DFT (r2SCAN) predicts that an In atom (neighbours O at 2.07, 2.11, 2.12, 2.16 and 2.19 Å; nearest metal Zn at 3.05 Å) in amorphous InGaZnO_x (In/Ga/Zn molar ratio 1/1/4) (quenched structure 5, no defects) (remark: not checked against measurements; a learned potential made the glass) has a ΔEB(In 1s, initial state) with respect to the pristine-film In average of -0.17 eV.

TASK on r²SCAN geometries gives crystalline germanium (Fd-3m) with 3.4×10²⁰ cm⁻³ of vanadium impurities occupying 0.781% of the lattice sites (periodically repeated neutral dopants, lattice constants fixed at the undoped r2SCAN values, no SOC, L-point conduction band edge) (remark: not checked against measurements) a V contribution to the conduction band minimum of 0.2 % and a minority-minus-majority spin splitting of the conduction band minimum (CBM) of 0.007 eV.

LAK on r²SCAN geometries gives a Zn atom (neighbours O at 1.98, 2.02 and 2.07 Å; H at 1.67 Å; nearest metal Zn at 2.66 Å; 1.67 Å from the defect) at interstitial H (charge -1; as H on metal; nearest metals Zn at 1.7 Å, Zn at 1.7 Å, In at 3.2 Å, In at 3.2 Å and Zn at 3.5 Å) in amorphous InGaZnO_x (In/Ga/Zn molar ratio 2/1/2) (remark: such values missed their lab check; a learned potential made the glass; usually not the lowest form at this charge) a QCC C_Q for Zn-67 of -12.9 MHz and an electric-field-gradient (EFG) asymmetry η of 0.69.

r²SCAN with semicore states predicts that an O atom (bonded to 3 In and 1 Zn at 2.04 to 2.31 Å) in amorphous InGaZnO_x (In/Ga/Zn molar ratio 5/1/6) (quenched structure 6, no defects) (remark: such values missed their lab check; a learned potential made the glass) has a ¹⁷O QCC (C_Q) of 2.83 MHz.

PBEsol ΔSCF on r²SCAN+rVV10 geometries gives a Cu atom (in C8H17Cu2N2; bonded to N and Cu, and to O of the surface; one of 2 alike) of the adsorbed product of the step O-H* + [Cu(iPr-amd)]2 → O-Cu2(iPr-amd)* + HiPr-amd (iPr-amd = N,N'-diisopropylacetamidinato) on hydroxylated α-Al₂O₃(0001) surface with 15.3 bridging OH groups per nm² (coverage = 0.73/nm2) (remark: its lab check passed, but had no case like this; its calibration, in a metal, may not carry over; the product may have lower forms; less sure for a transition metal in a compound) a Cu 2p3/2 binding energy (referenced to the vacuum level of the adsorbate-free surface, calibrated to one measured line) of 936.65 eV.

HISS + one-dimensional multiphonon theory with HSE06 coupling predicts that interstitial H next to a substitutional S impurity at the O site (Hᵢ–S_{O}) in β-Ga₂O₃ (space group #12) (3-fold Ga-coordinated O site, mean distance 1.91 Å, total magnetic moment 1 μB for q = +2 and 0 μB for q = +1) (remark: one charge is never the lowest (negative U); the pair isn't bound at some charges; the host also self-traps holes; the repulsion is overstated; such values missed their lab check badly, and real capture can be far faster) has a σp (direct multiphonon, 300 K, q = +1) of 8.4e-20 cm².

RPBE ΔSCF on r²SCAN+rVV10 geometries gives a surface Cu atom (bonded to 8 Cu, and to Cl and Mo of the adsorbate; level with the adsorbate-free surface's top heavy atom) beside intact adsorbed MoO2Cl2 on bare Cu(100) slab (coverage = 0.99/nm2) (remark: its lab check passed, but had no case like this; at best metastable, as a reacted form is lower) a Cu 2p3/2 BE (vs. EF, one-point calibration to experiment) of 932.75 eV and a Cu 2p3/2 binding energy shift relative to the substrate peak of -0.06 eV.

DFT (r2SCAN) predicts that oxygen vacancy near the GeO₂/Ge(001) interface (5.1 Å into the amorphous GeO2 from interface 2, total charge 0, reaction: Ge-Ge + a free H atom → Ge• + H-Ge, or a bridge of H) (remark: one path at one site in one model; a doubtful saddle; may include a change elsewhere in the stack; no saddle lies above both ends; not checked against measurements) has a TS energy relative to the neutral site and a gas-phase H atom of -0.12 eV.

optB88-vdW//rev-vdW-DF2 predicts that CoCl₂* dissociation to CoCl* and Cl* on the Co/Si-terminated CoSi(100) surface with 13.7 preadsorbed Si atoms per nm² (supercell area of 1.17 nm²) (remark: the same calculation in rev-vdW-DF2 missed its lab check on clean surfaces' barriers; the saddle has no imaginary mode on a rigid slab) has a saddle-point energy with respect to the gaseous reactant of -3.56 eV and a difference in gas-referenced transition-state energy between the covered and clean surfaces (covered − clean) of -0.34 eV.

r²SCAN with HSE06 band edges predicts that a substitutional Li impurity at the Al site (Li_{Al}) in ordered Ga₀.₇₅Al₀.₂₅P (space group #215) (ordered compound, μi set to the pure elements) (remark: not checked against measurements) has a formation energy for EF in the middle of the band gap of 1.67 eV and a q minimizing the formation energy E_f(q) at EF = Eg/2 above the VBM of -2 e.

r²SCAN+rVV10 gives the band of the antisymmetric Ru-C stretch of C bonded to O and Ru (one mode per cell) at the reacting site after the step O-H* + RuCpEt(CO)2 → O-Ru(C5H5)(CO)2* + C2H6 on hydroxylated α-cristobalite SiO₂(101) (single silanols, 4.9 OH/nm²) (1.6 nm² surface cell) (remark: not checked against measurements; the product may have lower forms) an IR band intensity per simulation cell (electric field along the surface normal) of 1.0 km/mol.

r²SCAN-D4//ωB97X-D3(BJ) predicts that the gas-phase proton-transfer reaction RuCl₂(CO)₃ + HCOOH → Ru(HCOO)Cl(CO)₃ + HCl (remark: the same calculation in ωB97M-V missed its lab check on activation energies) has an activation enthalpy at 298 K relative to the separated reactants on the singlet surface of -41.6 kJ/mol.